First-principles data

CrRuF7 (P-1); r2SCAN+U; formation enthalpy: -2.4 eV/atom
Ba4Fe3GeO12 (Im-3); GGA-PBE; formation enthalpy: -1.9 eV/atom